Q: What does HSE06 give for F on O's site next to La on Hf's site in HfO2 (Pca21)?
A: The net spin moment (charge +1) is 1 μB, the net spin moment (charge 0) is 0 μB and the net spin moment (charge -2) is 0 μB.